Calculated properties

Compound  Space group  Case  Theory  Remark  Mean outward displacement of first-shell atoms from the defect site [Å]  Maximum host-atom displacement Δr$_{max}$ [Å]
orthorhombic TiIr$_5$  Cmmm  neutral Ir-site vacancy (site 3 of 3), 36-atom cell  r2SCAN meta-GGA  -  -0.032  0.080
monoclinic Mg$_4$In$_3$Ga$_2$  C2/m  neutral In-on-Mg antisite defect (next to 1 Ga, 7 In and 4 Mg), 36-atom cell  r2SCAN meta-GGA  -  0.034  0.101
Ca3ZrTa3N8  R-3m  neutral Ta vacancy, 30-atom cell  r2SCAN meta-GGA  -  0.193  0.251
triclinic CsHSe  P-1  neutral Se-site vacancy, 36-atom cell  GGA-PBEsol  -  -1.589  1.594
triclinic Ag$_3$MnP$_2$O$_8$  P-1  neutral P-site vacancy, 42-atom cell  HSE06 hybrid DFT  doubtful  0.375  1.530
triclinic TiSn$_4$S$_9$Se  P1  neutral S-site vacancy (site 5 of 9), 30-atom cell  rVV10  -  0.282  0.520
Ga7P3As4  R3m  neutral Ga vacancy (site 5 of 7), 42-atom cell  r2SCAN meta-GGA  -  -0.031  0.142
ZrTiGe2O8  P2  neutral O vacancy (next to 2 Ge and 1 Zr), 24-atom cell  r2SCAN meta-GGA  -  -0.072  0.612
trigonal ScCu$_8$Sn$_3$  P3m1  neutral Sn-on-Cu antisite defect (site 2 of 4), 36-atom cell  r2SCAN meta-GGA  -  0.098  0.270
Mg2MnSe3  Cm  neutral Mg vacancy, 30-atom cell  r2SCAN meta-GGA  not the ground state  -0.003  0.084
orthorhombic Sn$_2$GeSi$_9$  Pmm2  neutral Ge-site vacancy, 48-atom cell  r2SCAN meta-GGA  doubtful: a label or description may not fit the structure that was computed  -0.637  2.360
orthorhombic ordered Sn$_{0.25}$Si$_{0.25}$Ge$_{0.5}$  Pmc2$_1$  neutral Ge-site vacancy (site 1 of 2), 32-atom cell  r2SCAN meta-GGA  -  -0.264  0.487
IrRhZnSi  F-43m  neutral Si-on-Ir antisite, 64-atom cell  r2SCAN meta-GGA  -  0.022  0.100
trigonal Mg$_2$CdZn$_5$O$_8$  P3m1  neutral Zn-site vacancy (site 1 of 5), 64-atom cell  r2SCAN meta-GGA  -  0.186  0.231
rhombohedral Al$_7$P$_3$As$_4$  R3m  neutral As-site vacancy (site 4 of 4), 42-atom cell  r2SCAN meta-GGA  -  -0.266  0.400
tetragonal Ti$_5$VAu$_2$  P-4m2  neutral Au-on-vanadium antisite defect, 32-atom cell  r2SCAN meta-GGA  -  0.036  0.152